Calculated properties

LuZr2As3 (R-3m) by r2SCAN → shear elastic modulus 69 GPa, Young modulus 172 GPa
F2 Hf2 O6 W1 (Cmm2) by HSE06 → calculated E_g 3.58 eV
S3 Sb1 Sc1 (Pnma) by r2SCAN → shear elastic modulus 21 GPa, Young modulus 51 GPa
La2ScGaO6 (P21/c), (21-1) surface by r2SCAN → γ_surf 1.27 J/m²
In1 La3 N4 Th2 (P6_3/mmc) by r2SCAN → largest atom-resolved magnetic moment 0.12 μ_B, net magnetization 0.06 T, absolute DOS spin polarization at E_F 20 %
Fe6 O32 Ti6 Zn11 (R32), element: Zn, temperature: 1200, vacancies: 0 by PET-OMat, by classical dynamics (remark: an upper limit) → log10 of the Zn tracer diffusivity (or its upper bound) at 1200 K in the defect-free crystal from universal MLIP molecular dynamics -7.52 cm²/s, decimal logarithm of the perfect-crystal zinc-ion conductivity at 1200 K (universal-potential molecular dynamics, estimate or upper limit) -2.49 S/cm
Ge1 Hf2 Te2 (R-3m) by r2SCAN+D4 → shear elastic modulus 26 GPa, Young modulus 64 GPa
Bi2 Pd1 Pt1 (Cmcm) by r2SCAN → magnetization M 0.00 μB/atom
Ba2 Bi1 O6 Sc1 (Fm-3m) by PBEsol → formation enthalpy -2.52 eV per atom
rocksalt ZnO, (100) surface by r2SCAN → γ_surf 0.85 J/m²
Cu14 Ni2 Te15 (Pm) by PBEsol → ρ_calc 7.22 g/cm3, energy above the lowest-energy combination of other phases 102 meV/atom, electronic DOS g(E_F) 0.57 per eV per atom
CdZnGaAsS2 (P3m1) by r2SCAN → atomic volume 22.6 Å³/atom
Mn1 N2 Ta1 (Cmcm) by r2SCAN → ρ_calc 10.68 g/cm3, energy above the lowest-energy combination of other phases 73 meV/atom, atomisation energy per atom 6.13 eV per atom, electronic DOS g(E_F) 0.16 per eV per atom
Ge1 Na1 P1 (R3m) by HSE06+D3 → calculated E_g 1.01 eV
Ba4 O12 Ti1 Zr3 (P4/mmm) by derived from a search for surface states (r2SCAN) (remark: may differ on a face or cut of like energy; the crystal distorts in a learned potential) → bulk bandgap retention at the surface with a semilocal functional 59 %
Cu1 O3 Ta1 (R-3c) by PBEsol → shear elastic modulus 56 GPa, Young modulus 155 GPa
O3 Se1 (R-3c) by G0W0 with spin-orbit coupling → calculated E_g 2.35 eV
B11 C5 P11 Si5 (Pmm2) by r2SCAN+rVV10 → bulk modulus B 186 GPa
As4 Ge1 Sn1 Zn2 (I-4) by HSE06 → calculated E_g^dir 0.88 eV
Ge2 Pt5 (C2/c) by r2SCAN → magnetization M 0.00 μB/atom
C14 Laves phase KAu2 (P6_3/mmc) by r2SCAN → magnetization M 0.00 μB/atom
Mg24 S32 Ti1 Zn7 (Pm-3m) by PBEsol → shear elastic modulus 52 GPa, Young modulus 128 GPa
Cs2 O2 (Immm) by r2SCAN+rVV10 → magnetization M 0.00 μB/atom
Co3 Si1 W2 (P6_3/mmc), (11-21) surface, spin-restricted by PBEsol → γ_surf 3.36 J/m²